{"compound": "anatase O2Ti", "space_group": "I41/amd, tetragonal", "system": "P dopant on a Ti site", "method": "HSE06", "P–O nearest-neighbour bond length for charge +1 [Å]": 1.70, "distance of the P atom from the lattice site, charge +1 [Å]": 0.00}
{"compound": "MgO", "space_group": "Fm-3m, cubic", "system": "P dopant on a Mg site", "method": "r2SCAN", "P–O nearest-neighbour bond length for charge +3 [Å]": 1.76, "distance of the P atom from the lattice site, charge +3 [Å]": 0.00, "P–O nearest-neighbour bond length for charge +1 [Å]": 1.73, "distance of the P atom from the lattice site, charge +1 [Å]": 0.35}
{"compound": "β-Ga2O3", "space_group": "C2/m, monoclinic", "system": "P dopant on a Ga site, on the 4i site with 4 O neighbours at a mean 1.85 Å", "method": "DD-RSH-CAM", "P–O nearest-neighbour bond length for charge +2 [Å]": 1.53, "distance of the P atom from the lattice site, charge +2 [Å]": 0.05}
{"compound": "α-O2Te", "system": "P dopant on an O site", "method": "r2SCAN", "remark": "this charge state isn't settled", "P–O nearest-neighbour bond length for charge +5 [Å]": 1.51, "distance of the P atom from the lattice site, charge +5 [Å]": 1.72, "P–O nearest-neighbour bond length for charge +4 [Å]": 1.51, "distance of the P atom from the lattice site, charge +4 [Å]": 1.84, "P–O nearest-neighbour bond length for charge +2 [Å]": 1.52, "distance of the P atom from the lattice site, charge +2 [Å]": 1.17}